Simulation summary

Q: What does HSE06 ΔSCF on r²SCAN geometries give for Ga2O3 in the amorphous state (non-defective cell, melt-quench realization 3) (remark: such values missed their lab check; a learned potential made the glass)?
A: The change in the mean binding-energy difference O 1s less Ga 2p (relative to crystalline β-Ga2O3) is -0.09 eV.

Q: What does r²SCAN ΔSCF give for InGaZnO4 (amorphous, quench rate = 270 K/ps) (no defects) (remark: such values missed their lab check; a learned potential made the glass)?
A: The change in the mean binding-energy difference O 1s less Ga 2p (relative to crystalline β-Ga2O3, mean over 8 quenched samples) is -0.36 eV, the change in the mean binding-energy difference O 1s less Ga 2p (relative to crystalline β-Ga2O3, lowest of 8 quenched samples) is -0.50 eV, the change in the mean binding-energy difference O 1s less Ga 2p (relative to crystalline β-Ga2O3, highest of 8 quenched samples) is -0.23 eV, the scatter (1σ) of the change in the mean binding-energy difference O 1s less Ga 2p (over 8 quenched samples) is 0.09 eV, the change in the mean binding-energy difference O 1s less In 3d (relative to crystalline In2O3, mean over 8 quenched samples) is 0.11 eV and the change in the mean binding-energy difference O 1s less In 3d (relative to crystalline In2O3, lowest of 8 quenched samples) is -0.01 eV.

Q: What does r²SCAN ΔSCF give for amorphous gallium-zinc oxide (1:1 Ga:Zn) (non-defective cell, melt-quench realization 1) (remark: such values missed their lab check; a learned potential made the glass)?
A: The change in the mean binding-energy difference O 1s less Ga 2p (relative to crystalline β-Ga2O3) is -0.13 eV and the change in the mean binding-energy difference O 1s less Zn 2p (relative to crystalline ZnO) is -0.21 eV.